Computed values

## CaAlSiN3 (P21)
TASK results
hole eff. mass (directional harmonic avg.): 1.700 m₀

## (11-20) NaLiBe₂As₂ surface (P-3m1, #164), 7.6 Å film
sX-LDA results
computed bandgap: 1.8 eV

## Ba₂Pd₃AgSb₄ (P-4m2, #115), neutral vacancy on the antimony sublattice (VSb) (site 1 of 3), 30-atom cell, from the pure elements
optB88-vdW results
remark: doubtful: it includes the strain energy of another functional's geometry
E_f: 1.3 eV

## PdAu₅Cu₈ (Cmmm, #65)
DFT-LDA results
near-Fermi-level density of states (DOS, window half-width ≈ 0.4 eV): 0.288 states/eV per atom

## GeBi₄S₇ (Cm, #8), neutral vacancy on the bismuth sublattice (VBi) (site 4 of 4), 36-atom cell
rVV10 results
net μ_spin per cell: 1 μ_B
maximum local spin moment: 0.176 μ_B

## zinc molybdate (P2/c, #13), silicon-for-molybdenum substitution (SiMo), 1 in 4
GGA-PBEsol results
remark: doubtful: two programs disagree under PBEsol
ΔE_sub: 2.4 eV

## (11-20) Sr₂IrZn surface (R3m, #160), 6.5 Å film
r²SCAN results
electron work function: 2.9 eV

## ZrMn₄In (F-43m, #216), hafnium-for-zirconium substitution (HfZr), 1 in 4
PBEsol+DMFT results
maximum long-time d-shell magnetic moment in the paramagnetic phase: 3.051 μ_B
largest instantaneous d-electron local moment: 3.360 μ_B

## InGa₃S₄ (R3m, #160), neutral interstitial gallium (Gaᵢ), 32-atom cell, from the pure elements
PET-MAD-S 1.6+D3(BJ) (machine-learned potential) results
E_f: 1.6 eV

## Ca2BiAsO6 (Cmc21), Ti substituting for Bi, 1 in 4
DFT-LDA results
net μ_spin per cell: 1 μ_B
maximum local spin moment: 0.957 μ_B

## (0001) YBiO₃ surface (R-3, #148), 9.8 Å film
MS0 results
surface energy γ: 0.9 J/m²

## (100) ZrPd₇As₂ surface (I4/mmm, #139), 6.1 Å film
GGA-PBEsol results
near-Fermi-level density of states (DOS, window half-width ≈ 0.2 eV): 0.592 states/eV per atom

## AlIn₂Si₃C₃N₃ (P31m, #157)
r²SCAN results
hole eff. mass (directional harmonic avg.): 0.512 m₀
Voigt–Reuss–Hill shear modulus: 121.3 GPa
polycrystalline Young's modulus (Hill): 300.0 GPa
excess enthalpy over a mechanical mixture of P3m1 AlSiCN and P3m1 InSiCN: -10.39 meV atom⁻¹
ν_VRH: 0.236
empirically estimated Vickers hardness: 18.32 GPa

## RuCoCu₂Al₆ (P3m1, #156), neutral vacancy on the copper sublattice (VCu) (next to 8 Al and 3 Co), 30-atom cell
HSE results
near-Fermi-level density of states (DOS, window half-width ≈ 0.4 eV): 0.274 states/eV per atom

## Cu₂FeSiSe₄ (Fmm2, #42)
GGA-PBEsol results
remark: not the ground state
near-Fermi-level density of states (DOS, window half-width ≈ 0.4 eV): 0.396 states/eV per atom
near-EF spin polarization: -41.53 %
maximum local spin moment: 3.058 μ_B

## half-Heusler TiPtGe, palladium-for-germanium substitution (PdGe), 1 in 8
r²SCAN results
unit-cell parameter a: 5.963 Å
mean distance between the dopant and its 4 nearest neighbours: 2.677 Å
change in average atomic volume: 0.787 %

## magnesium tungstate (C2/c, #15)
r2SCAN+D3(BJ) results
remark: doubtful
hole eff. mass (directional harmonic avg.): 1.523 m₀

## (010) Sc₄AsTe₄ surface (C2/m, #12), 8.0 Å film
r2SCAN+SOC results
remark: doubtful: it includes the strain energy of another functional's geometry
surface energy γ: 0.8 J/m²

## (11-20) CoPdNi₅ surface (R3m, #160), 3.8 Å film
vdW-DF-C09 results
net magnetic moment μ: 0.8 μB/atom

## (100) bismuth oxyselenide surface (C2/c, #15), 16.5 Å film
BEEF-vdW results
electron affinity (EA): 3.1 eV

## Pd₆CuAl₂ (Fmmm, #69)
r2SCAN+D3(BJ)-ATM results
near-Fermi-level density of states (DOS, window half-width ≈ 0.2 eV): 0.317 states/eV per atom

## NbNiSn (F-43m, #216)
MACE-MPA-0 (machine-learned potential) results
bulk modulus K: 168 GPa

## Ta₅Nb₂ (I4/mmm, #139)
GGA-PBEsol results
bulk modulus K: 201 GPa

## Sr₂N₂Cl (C2/c, #15)
r2SCAN+D3(BJ)-ATM results
near-Fermi-level density of states (DOS, window half-width ≈ 0.4 eV): 0.368 states/eV per atom